First-principles data

According to transition-state theory on HSE06-D3(BJ)//r²SCAN+rVV10, the etch step (*Si)2SiCl2 + HCl(g) → (*Si)SiCl3 + *SiH (HCl breaking the Si-Si back bond; once the site has reacted with 1 HCl) on Si(100)-(2×1), with one H on each dimer atom (1.18 nm² cell) (remark: r2SCAN+rVV10 missed its lab check on barriers; a higher saddle may lie on the way; a lower path may exist; other bonds change too) has a log10 of the rate of crossing the barrier in s⁻¹ (from the gas at 1 Torr, per free site, 25 °C) of -25.4, a log10 of the rate of crossing the barrier in s⁻¹ (from the gas at 1 Torr, per free site, 250 °C) of -13.2, a log10 of the rate of crossing the barrier in s⁻¹ (from the gas at 1 Torr, per free site, 600 °C) of -6.6, a log10 of the rate constant of crossing the barrier in s⁻¹ (from the adsorbed state, 25 °C) of -19.6 and a log10 of the rate constant of crossing the barrier in s⁻¹ (from the adsorbed state, 250 °C) of -6.1.

According to transition-state theory on HSE06-D3(BJ)//r²SCAN+rVV10, the etch step (*O)2SiF2 + PF3(g) → (*O)SiF3 + *OPF2 (PF3 breaking the Si-O back bond; once the site has reacted with 1 HF) on amorphous SiO<sub>2</sub> surface with a coverage of 4.1 OH/nm² (Si center, neighbors before reaction F (1.57 Å), F (1.58 Å), O (1.60 Å) and O (1.61 Å), scission of the 1.61 Å bond, 1.45 nm² cell) (remark: r2SCAN+rVV10 missed its lab check on barriers; one patch of a glass that a learned potential made; one site of one small amorphous model; the surface is metastable, as it has a lower form) has a log10 of the rate of crossing the barrier in s⁻¹ (from the gas at 1 Torr, per free site, 25 °C) of -27.5, a log10 of the rate of crossing the barrier in s⁻¹ (from the gas at 1 Torr, per free site, 250 °C) of -15.4, a log10 of the rate of crossing the barrier in s⁻¹ (from the gas at 1 Torr, per free site, 600 °C) of -8.7, a log10 of the rate constant of crossing the barrier in s⁻¹ (from the adsorbed state, 25 °C) of -25.8, a log10 of the rate constant of crossing the barrier in s⁻¹ (from the adsorbed state, 250 °C) of -9.9 and a log10 of the rate constant of crossing the barrier in s⁻¹ (from the adsorbed state, 600 °C) of -1.5.